HISS predicts that N incorporated in place of trivalent Ge (bonded to three Ge) near the interface of the Al2O3/Ge(001) stack (0.5 Å into the Ge from interface 2, the lower (001) face of Ge against Al2O3) (remark: one site in one model; not checked against measurements) has a passivation reaction energy (negative if exothermic) exchanging atoms with N2 molecules and Ge (Fermi level at mid-gap of Ge) of 0.74 eV.